Calculated properties

| formula | space group | functional | bulk modulus [GPa] |
|---|---|---|---|
| YHfSb | P4/nmm | PET-MAD-S 1.6 (machine-learned potential) | 77 |